DFT results

AlF₃ [Cmcm, orthorhombic] / r2SCAN / mean atoms-in-molecules (AIM) charge on Al: 2.66 e / mean atoms-in-molecules (AIM) charge on F: -0.89 e
RuRh2Al3 [P4/mmm] / r2SCAN / mean atoms-in-molecules (AIM) charge on Ru: -2.33 e / mean atoms-in-molecules (AIM) charge on Rh: -1.97 e / mean atoms-in-molecules (AIM) charge on Al: 2.09 e
Ca₃SbO₆ [R3̄, rhombohedral] / r2SCAN / mean atoms-in-molecules (AIM) charge on Ca: 1.60 e / mean atoms-in-molecules (AIM) charge on Sb: 3.05 e / mean atoms-in-molecules (AIM) charge on O: -1.31 e
KNa₄Cu₃Cl₁₂ [Im3̄, cubic] / r2SCAN / mean atoms-in-molecules (AIM) charge on K: 0.90 e / mean atoms-in-molecules (AIM) charge on Na: 0.88 e / mean atoms-in-molecules (AIM) charge on Cu: 1.02 e / mean atoms-in-molecules (AIM) charge on Cl: -0.62 e
Ba6Rh2PtAu [R3] / r2SCAN / mean atoms-in-molecules (AIM) charge on Ba: 1.06 e / mean atoms-in-molecules (AIM) charge on Rh: -1.72 e / mean atoms-in-molecules (AIM) charge on Pt: -1.63 e / mean atoms-in-molecules (AIM) charge on Au: -1.30 e
MgHf2Zr2 [Cmcm] / r2SCAN / mean atoms-in-molecules (AIM) charge on Mg: 1.33 e / mean atoms-in-molecules (AIM) charge on Hf: -0.40 e / mean atoms-in-molecules (AIM) charge on Zr: -0.26 e
HfTiZn₄ [Pmmm, orthorhombic] / r2SCAN / mean atoms-in-molecules (AIM) charge on Hf: 1.28 e / mean atoms-in-molecules (AIM) charge on Ti: 1.22 e / mean atoms-in-molecules (AIM) charge on Zn: -0.63 e
CaMgIn [P6₃/mmc, hexagonal] / r2SCAN / mean atoms-in-molecules (AIM) charge on Ca: 1.30 e / mean atoms-in-molecules (AIM) charge on Mg: 1.17 e / mean atoms-in-molecules (AIM) charge on In: -2.48 e
Co(BF₄)F [C2/c, monoclinic] / r2SCAN+U / mean atoms-in-molecules (AIM) charge on Co: 1.59 e / mean atoms-in-molecules (AIM) charge on B: 2.52 e / mean atoms-in-molecules (AIM) charge on F: -0.82 e
SrPtF₆ [R3̄, rhombohedral] / r2SCAN / mean atoms-in-molecules (AIM) charge on Sr: 1.77 e / mean atoms-in-molecules (AIM) charge on Pt: 2.05 e / mean atoms-in-molecules (AIM) charge on F: -0.64 e
Mg₂CoIrAs₂ [Ibam, orthorhombic] / r2SCAN / mean atoms-in-molecules (AIM) charge on Mg: 1.62 e / mean atoms-in-molecules (AIM) charge on Co: -0.10 e / mean atoms-in-molecules (AIM) charge on Ir: -1.09 e / mean atoms-in-molecules (AIM) charge on As: -1.02 e
Fr2TeSe8 [P-1] / r2SCAN+rVV10 / mean atoms-in-molecules (AIM) charge on Fr: 0.81 e / mean atoms-in-molecules (AIM) charge on Te: 0.35 e / mean atoms-in-molecules (AIM) charge on Se: -0.25 e
Mg₂Rh₅AuB₂ [P4/mbm, tetragonal] / r2SCAN / mean atoms-in-molecules (AIM) charge on Mg: 1.63 e / mean atoms-in-molecules (AIM) charge on Rh: -0.58 e / mean atoms-in-molecules (AIM) charge on Au: -0.45 e / mean atoms-in-molecules (AIM) charge on B: 0.05 e
BiCdO2I [P21/m] / r2SCAN+rVV10 / mean atoms-in-molecules (AIM) charge on Bi: 1.82 e / mean atoms-in-molecules (AIM) charge on Cd: 1.21 e / mean atoms-in-molecules (AIM) charge on O: -1.23 e / mean atoms-in-molecules (AIM) charge on I: -0.56 e
BaLaPd₄Sn₂ [P6̄m2, hexagonal] / r2SCAN / mean atoms-in-molecules (AIM) charge on Ba: 1.29 e / mean atoms-in-molecules (AIM) charge on La: 1.63 e / mean atoms-in-molecules (AIM) charge on Pd: -0.77 e / mean atoms-in-molecules (AIM) charge on Sn: 0.07 e
Ba4RhI2Cl [P2/m] / r2SCAN+rVV10 / mean atoms-in-molecules (AIM) charge on Ba: 1.17 e / mean atoms-in-molecules (AIM) charge on Rh: -2.00 e / mean atoms-in-molecules (AIM) charge on I: -0.88 e / mean atoms-in-molecules (AIM) charge on Cl: -0.92 e
Cr₃Pd₁₂Al [P4/mmm, tetragonal] / r2SCAN / mean atoms-in-molecules (AIM) charge on Cr: 1.02 e / mean atoms-in-molecules (AIM) charge on Pd: -0.40 e / mean atoms-in-molecules (AIM) charge on Al: 1.76 e
Y₃Ir₂Pd [P4/mmm, tetragonal] / r2SCAN / mean atoms-in-molecules (AIM) charge on Y: 1.68 e / mean atoms-in-molecules (AIM) charge on Ir: -1.81 e / mean atoms-in-molecules (AIM) charge on Pd: -1.42 e
BaRhZn₃ [Imma, orthorhombic] / r2SCAN / mean atoms-in-molecules (AIM) charge on Ba: 1.27 e / mean atoms-in-molecules (AIM) charge on Rh: -1.09 e / mean atoms-in-molecules (AIM) charge on Zn: -0.06 e
Rh₂GaAl [Fm3̄m, cubic] / r2SCAN / mean atoms-in-molecules (AIM) charge on Rh: -1.35 e / mean atoms-in-molecules (AIM) charge on Ga: 0.63 e / mean atoms-in-molecules (AIM) charge on Al: 2.07 e
V2Mo2C3 [C2/m] / r2SCAN / mean atoms-in-molecules (AIM) charge on V: 1.43 e / mean atoms-in-molecules (AIM) charge on Mo: 0.97 e / mean atoms-in-molecules (AIM) charge on C: -1.60 e
MnNi₉Si₂ [P4/mmm, tetragonal] / r2SCAN / mean atoms-in-molecules (AIM) charge on Mn: 0.69 e / mean atoms-in-molecules (AIM) charge on Ni: -0.17 e / mean atoms-in-molecules (AIM) charge on Si: 0.43 e
ZrNb₅C₅ [C2/m, monoclinic] / r2SCAN / mean atoms-in-molecules (AIM) charge on Zr: 1.97 e / mean atoms-in-molecules (AIM) charge on Nb: 1.51 e / mean atoms-in-molecules (AIM) charge on C: -1.90 e
In₆MoO₁₂ [R3̄, rhombohedral] / r2SCAN / mean atoms-in-molecules (AIM) charge on In: 2.00 e / mean atoms-in-molecules (AIM) charge on Mo: 2.91 e / mean atoms-in-molecules (AIM) charge on O: -1.24 e
Tb₅Ni₂In₄ [Pbam, orthorhombic] / r2SCAN / mean atoms-in-molecules (AIM) charge on Tb: 1.33 e / mean atoms-in-molecules (AIM) charge on Ni: -1.28 e / mean atoms-in-molecules (AIM) charge on In: -1.02 e
Fe₂Pd [Fd3̄m, cubic] / r2SCAN / mean atoms-in-molecules (AIM) charge on Fe: 0.24 e / mean atoms-in-molecules (AIM) charge on Pd: -0.47 e
Zr₄SbN₂S [P6̄m2, hexagonal] / r2SCAN / mean atoms-in-molecules (AIM) charge on Zr: 1.64 e / mean atoms-in-molecules (AIM) charge on Sb: -1.17 e / mean atoms-in-molecules (AIM) charge on N: -1.98 e / mean atoms-in-molecules (AIM) charge on S: -1.44 e
LiAcPt2In [I-4m2] / r2SCAN / mean atoms-in-molecules (AIM) charge on Li: 0.86 e / mean atoms-in-molecules (AIM) charge on Ac: 1.78 e / mean atoms-in-molecules (AIM) charge on Pt: -1.47 e / mean atoms-in-molecules (AIM) charge on In: 0.31 e
InF3 [Im-3] / r2SCAN / mean atoms-in-molecules (AIM) charge on In: 2.26 e / mean atoms-in-molecules (AIM) charge on F: -0.75 e
InW₃O₉ [P6mm, hexagonal] / r2SCAN+U / mean atoms-in-molecules (AIM) charge on In: 0.92 e / mean atoms-in-molecules (AIM) charge on W: 3.18 e / mean atoms-in-molecules (AIM) charge on O: -1.16 e
K₂NaAsO₄ [P2₁/m, monoclinic] / r2SCAN / mean atoms-in-molecules (AIM) charge on K: 0.86 e / mean atoms-in-molecules (AIM) charge on Na: 0.88 e / mean atoms-in-molecules (AIM) charge on As: 2.75 e / mean atoms-in-molecules (AIM) charge on O: -1.34 e
Ca₂Pt₂Sn [Immm, orthorhombic] / r2SCAN / mean atoms-in-molecules (AIM) charge on Ca: 1.40 e / mean atoms-in-molecules (AIM) charge on Pt: -1.35 e / mean atoms-in-molecules (AIM) charge on Sn: -0.10 e